Calculated properties

MACE-MPA-0 (machine-learned potential) gives a neutral O vacancy in corundum-type In2O3 [R-3c] (30-atom cell, O-rich) an E_form of 4.17 eV.